Task: estimate the r2SCAN meta-GGA result for an O atom (bonded to 3 In and 1 Zn; 2.78 Å from the defect) at interstitial H (charge +1; as a hydroxyl; nearest metals In at 2.6 Å, Zn at 2.7 Å, In at 2.8 Å, Ga at 3.0 Å and In at 3.1 Å) in InGaZnO4 (amorphous, low density, 5.53 g/cm³) (remark: not checked against measurements; a learned potential made the glass; without the cell's charged background, about 0.2 eV higher per unit of positive charge; with the core hole its sign may differ).
Answer: initial-state O 1s core-level shift (CLS) from the mean O binding energy in the defect-free film 0.42 eV and O 1s binding energy shift without final-state effects, relative to the same atom in the absence of the defect 0.23 eV